First-principles data

Crystal & Space group & Case & Theory & Result \\
\hline
monoclinic Cs$_2$MnCrS$_4$ & C2 & - & r2SCAN+rVV10 & magnetization M 0.00 μB/atom \\
tetragonal LiNiF$_4$ & I4$_1$md & - & r²SCAN & largest atom-resolved magnetic moment 0.90 Bohr magnetons; saturation magnetic polarisation J$_s$ 0.19 T; energy of the lowest non-ferromagnetic order relative to the ferromagnetic state 5 meV per magnetic atom \\
monoclinic Ag$_2$Fe$_2$TeSe$_3$ & C2 & - & HSE06 & calculated lowest direct bandgap 1.58 eV; calculated density 5.53 g/cc \\
hexagonal RbCdAs & P-6m2 & - & r²SCAN & calculated density 4.63 g/cc; energy relative to competing phases 20 meV per atom; E$_{coh}$ 2.08 eV/atom \\
tetragonal RbAuBrCl$_2$ & P4/m & - & r2SCAN+rVV10 & volume per atom 29.5 Å³ per atom \\
tetragonal Sc$_7$Pb$_3$ & I4/mmm & - & r²SCAN & magnetization M 0.00 μB/atom \\
rhombohedral KCuZnF$_6$ & R-3 & - & r²SCAN & volume per atom 13.2 Å³ per atom \\
orthorhombic Rb$_3$TaS$_4$ & Pnma & - & r2SCAN+rVV10 & ΔE$_f$ -1.50 eV/atom \\
cubic SrNi$_2$AcO$_6$ & Fm-3m & - & r²SCAN & largest atom-resolved magnetic moment 0.78 Bohr magnetons; saturation magnetic polarisation J$_s$ 0.11 T; absolute value of the spin polarization at E$_F$ 50 %; energy of the lowest non-ferromagnetic order relative to the ferromagnetic state 48 meV per magnetic atom \\
monoclinic RbCuTiTe$_3$ & P2$_1$/m & - & HSE06 & calculated band gap 0.28 eV \\
trigonal VFeSb & P-3m1 & spin polarization neglected & PBE & volume per atom 14.9 Å³ per atom \\
orthorhombic EuPtGaSn & Cmc2$_1$ & - & r²SCAN & ΔE$_f$ -0.84 eV/atom \\